compound & symmetry & functional & remark & N(E) within ~0.4 eV of E$_{F}$ [states/eV per atom] \\
\hline
InGa5N4As2 & Cm & DFT-PBEsol & doubtful & 0.049 \\